Calculated properties

According to LC-ωPBE+SOC, lead telluride (P6$_{3}$/mmc) (biaxially strained by +2.4% in the (11-20) plane) has a calculated minimum direct energy gap of 3.287 eV, a ΔE vs. the undeformed cell of 9.197 meV per atom and a mean biaxial stress (tension positive) of 1.814 GPa. When unstrained PbTe (rocksalt, Fm-3m) is measured, the smallest direct gap is 0.32 eV (300 K, direct).
At the hybrid DFT (HSE06) level, Cu$_{2}$NiLa (R3m) shows a lowest zone-center optical phonon frequency (negative if imaginary) of 63.23 cm^-1.
According to DFT (LDA), Ru2PdSi2 (P4/mbm) has an electronic density of states near the Fermi level (within about 0.2 eV) of 0.573 states/eV per atom.
At the PET-OMat-S (machine-learned potential) level, LaNa$_{2}$CsI$_{6}$ (R3) shows an E$_{form}$ of -1.6 eV atom⁻¹.
According to r2SCAN+rVV10, W$_{3}$Te$_{5}$O (Cm) has a lowest zone-center optical phonon frequency (negative if imaginary) of 57.44 cm^-1.
According to r2SCAN+rVV10, Cu$_{2}$TeI$_{2}$Br$_{4}$ (P-1) has an atomic volume of 30 Å³/atom.
According to rMS-RPBEl, SnRu (Pm-3m) (remark: doubtful) has an electronic density of states near the Fermi level (within about 0.4 eV) of 0.368 states/eV per atom.
According to DFT (PBEsol), LiNaRbSb (R3m) has an atomic volume of 35 Å³/atom.
According to DFT (r2SCAN), V$_{3}$WSi$_{3}$Ge (Pm) has an atomic volume of 14 Å³/atom.
At the DFT (r2SCAN) level, CsRbCa2Bi2 (P4mm) shows an atomic volume of 45 Å³/atom.
At the DFT (LDA) level, CuAg$_{2}$Pt$_{3}$ (P-3m1) shows an atomic volume of 14 Å³/atom.
At the DFT (r2SCAN) level, WC-type molybdenum phosphide ([11-20]–[0001] shear strain: +3.6%) shows an electronic density of states near the Fermi level (within about 0.2 eV) of 0.375 states/eV per atom, a mean Fermi speed of 6.349 10⁵ m/s, a ΔE vs. the undeformed cell of 10.04 meV per atom and a τ of 6.225 GPa.
According to hybrid DFT (HSE06), AgRh$_{2}$Zr (P4/mmm) has an incompressibility of 189 GPa.
According to DFT (r2SCAN), ZrLu$_{2}$N$_{3}$ (P-3m1) has an atomic volume of 13 Å³/atom.
At the DFT (PBEsol) level, BiTi$_{2}$Hf$_{2}$Sb (I4mm) shows an atomic volume of 20 Å³/atom.
At the DFT (LDA) level, FeRh2In (R-3m) (+2% biaxial strain in the (0001) plane) (remark: not the ground state) shows a total magnetic moment per atom of 0.0 Bohr magnetons per atom.
According to LAK, PtCu (Pm-3m) has a calculated band gap of 0.0 eV.
At the DFT (r2SCAN) level, nickel orthosilicate spinel (biaxially strained by -1.5% in the (111) plane) shows a lowest zone-center optical phonon frequency (negative if imaginary) of 171.1 cm^-1.
At the hybrid DFT (HSE06) level, InAg$_{2}$Ti (P2/m) shows an E$_{form}$ of 0.0 eV atom⁻¹.
At the DFT (r2SCAN) level, SnPd$_{3}$ (I4/mmm) (at the lattice parameters of Ni$_{3}$Sn) shows an ab-plane electron-phonon resistivity at 300 K of 2.919 μΩ·cm, a c-axis electron-phonon resistivity at 300 K of 1.661 μΩ·cm, an e-ph coupling constant of 0.114 and a 300 K electron mean free path of 41.47 nm.
According to r2SCAN+SOC, Al$_{2}$RhV$_{5}$ (P-4m2) has an E$_{form}$ of -0.4 eV atom⁻¹.
At the GW (G₀W₀@HSE06) level, stannite ZnCu$_{2}$SiTe$_{4}$ (P = 3 GPa) shows a calculated minimum direct energy gap of 1.343 eV. In experiments on ZnCu2SiTe4 (stannite, I-42m) at ambient pressure, the band gap is 1.47 eV (300 K, direct).
At the hybrid DFT (HSE06) level, Mo$_{4}$W$_{3}$Nb$_{2}$ (P-3m1) (biaxially strained by -1% in the (0001) plane) shows a calculated band gap of 0.0 eV.
At the hybrid DFT (HSE06) level, ZnNiPdCa$_{2}$ (Imm2) (biaxially strained by -1.5% in the (001) plane) shows an electronic density of states near the Fermi level (within about 0.2 eV) of 0.336 states/eV per atom, a ΔE vs. the undeformed cell of 2.637 meV per atom and a mean biaxial stress (tension positive) of -1.448 GPa.
According to DFT (PBEsol), MgSrGe (Pnma) has an atomic volume of 25 Å³/atom.
At the DFT (PBEsol) level, Mo3AlGa2Sb3 (Fmm2) shows an atomic volume of 17 Å³/atom.
At the HISS+SOC level, NaHClBr (Cm) (+1.5% biaxial strain in the (100) plane) shows a calculated band gap of 6.2 eV.
According to hybrid DFT (HSE06), Au$_{2}$SbCuIn$_{2}$ (P-4m2) (remark: without LO-TO splitting) has an ω$_{max}$(Γ) of 151 cm^-1.
At the DFT (r2SCAN) level, Be2ZnHgS4 (#111) (+0.5% equibiaxial strain in (001)) shows an atomic volume of 18 Å³/atom.
At the hybrid DFT (HSE06) level, AlInMn (P4$_{2}$/mmc) (remark: not the ground state; doubtful) shows an incompressibility of 50 GPa.
According to DFT (PBEsol), Na$_{2}$K$_{2}$CsH$_{5}$ (C2/m) has an effective mass of electrons of 0.59 m_0.
According to DFT (LDA), AgZn2InO4 (I-42m) has an atomic volume of 13 Å³/atom.